## amorphous Ga-Zn mixed oxide with a molar Ga-to-Zn ratio of 1:1, O atom (bonded to 2 Ga and 1 Zn; 2.74 Å from the defect) at interstitial H (charge -1; as H on metal; nearest metals Zn at 1.6 Å, Zn at 1.7 Å, Ga at 3.2 Å, Ga at 3.2 Å and Ga at 3.5 Å)
DFT-r2SCAN results
remark: such values missed their lab check; a learned potential made the glass; usually not the lowest form at this charge; includes a lasting rearrangement of the glass
quadrupole coupling C_Q of ¹⁷O: 5.35 MHz
field-gradient asymmetry η: 0.50

## a-InGaZnO4 obtained at a quenching rate of 270 K ps⁻¹, In atom (bonded to 5 O; 3.80 Å from the defect) at interstitial H (charge +1; as a hydroxyl; nearest metals Zn at 2.3 Å, Zn at 2.6 Å, In at 2.7 Å, Ga at 2.7 Å and Zn at 2.7 Å)
DFT-r2SCAN results
remark: not checked against measurements; a learned potential made the glass; without the cell's charged background, about 0.2 eV higher per unit of positive charge; with the core hole its sign may differ
initial-state In 1s binding-energy shift (relative to its element's mean in the defect-free film): 0.03 eV
initial-state In 1s binding-energy shift (relative to the same atom without the defect): 0.22 eV

## a-C:H with 36 at.% H (modeled as C96H54), reaction C-C + HBr → C-Br + H-C of one molecule with one C-C bond, mean over 2 typical bonds
r²SCAN on r²SCAN+rVV10 geometries results
remark: the same calculation in r2SCAN+rVV10 missed its lab check on reaction energies; the glass is a bond-switching model; many such bonds gave no path; at some sites the product is barely a minimum
reaction energy (from the free gas and the empty glass, negative if favourable): 2.39 eV

## O interstitial near the amorphous Al2O3/amorphous InGaZnO4 interface, 0.5 Å into the amorphous InGaZnO4 from interface 2, bonded to 1 O + 1 Zn at charge +2, bonded to 1 Al + 2 In + 1 Zn at charge -2, Fermi level at the VBM of amorphous InGaZnO4, against O2 molecules
HISS results
remark: one site in one model; not checked against measurements
formation energy (charge +1): -1.31 eV
formation energy (charge 0): 0.87 eV

## quartz (SiO2) [P3_221], Au-for-Si substitution, in its lowest form at each charge
HSEsol results
remark: the supercell may bias an open shell's anisotropy; depends on the cell's size; not checked against measurements
lowest principal value of the elastic dipole (positive if it expands the crystal) (charge 0): -4.0 eV
middle principal value of the elastic dipole (positive if it expands the crystal) (charge 0): 7.5 eV
highest principal value of the elastic dipole (positive if it expands the crystal) (charge 0): 15.4 eV

## gaseous HfF2(NH2), name: amidodifluorohafnium
binary-encounter-Bethe (BEB) theory on G0W0 levels//ωB97X-D3(BJ) results
remark: not checked against measurements
total electron-impact ionization cross section at 50 eV: 8.67 Å²
total electron-impact ionization cross section at 70 eV: 9.47 Å²
total electron-impact ionization cross section at 100 eV: 9.56 Å²
total electron-impact ionization cross section at 200 eV: 8.11 Å²
total electron-impact ionization cross section at 500 eV: 5.05 Å²
total electron-impact ionization cross section at 1000 eV: 3.14 Å²

## Si2H6 on Cl-precovered Ir(111) (7.8 Cl/nm²), 1.03 nm² cell
optB88-vdW//rev-vdW-DF2 results
remark: the same calculation in rev-vdW-DF2 missed its lab check on clean surfaces; the layer rearranges into a higher form than its reference, and a lower one may exist; a pose with a barely broken bond is lower; an adsorbed state may be short-lived; it may split as it lands; the search may have missed a lower arrangement of the layer
adsorption energy (negative if bound): -0.63 eV

## WC [P-6m2], Br in an interstitial position, another low site, Br takes a site of C and pushes that atom out, Br next to 6 W and 9 C, host C displaced off the lattice sites, 0.07 Å from the nearest ideal C site
DFT-r2SCAN results
remark: rough, from a coarse k-mesh
relaxation volume: 21.0 Å³